DFT results

180° domain wall on (110) in polar orthorhombic (Pca21) Hf₀.₇₅Zr₀.₂₅O₂, with the tetragonal pattern reversed and the polar layers in register, cations ordered with one Zr in each 12-atom cell by DFT (PBEsol) (remark: not checked against measurements; the path didn't fully converge) -> activation energy for concerted one-step motion of the full wall with oxygen crossing the cation plane 50.7 mJ/m²